Calculated properties

## clean Si(001)-2×1, reaction Si2H6(g) → Si2H5* + H* (dissociative adsorption; Si2H5 goes to the Ge atom and H to the Si atom) at neighbouring atoms of two dimers in one row (bare Si and bare Ge), 2.36 nm² cell
transition-state theory on r2SCAN+rVV10 results
remark: this method missed its lab check on barriers; a state with two lone dangling bonds may have a lower, spin-polarized form
log10 of the reaction rate per free site in s⁻¹ from the gas at 1 Torr and 400 °C: 2.8
log10 of the reaction rate per free site in s⁻¹ from the gas at 1 Torr and 600 °C: 2.6
log10 of the reaction rate per free site in s⁻¹ from the gas at 1 Torr and 800 °C: 2.6
log10 of the reaction rate per free site in s⁻¹ from the gas at 1 Torr and 1000 °C: 2.5
log10 k<sub>ads</sub>→TS (k in s⁻¹) at 400 °C: 9.3
log10 k<sub>ads</sub>→TS (k in s⁻¹) at 600 °C: 10.0